DFT results

- Al3Ti (I4/mmm), free-standing 2.88 nm thick (101) film, D022 structure, 33 atomic layers, both faces Al-terminated and cut 0.87 Å above the next Al layer, 300 K, current along [010]: PBEsol on rescaled r²SCAN geometries (remark: not checked against measurements) ballistic Landauer conductance per width 16.5 G₀/nm, area-specific ballistic conductance G_bal/A 0.446 ×10¹⁵ S/m², ballistic conductance per unit area normalised by its bulk value 0.811, σ/σ_bulk (same constant τ) 0.677